Si5Ge11 [Pm] / r²SCAN / E_form 0.02 eV/atom
Na3SbSe2S2 [Fmm2] / PBE / E_form -0.75 eV/atom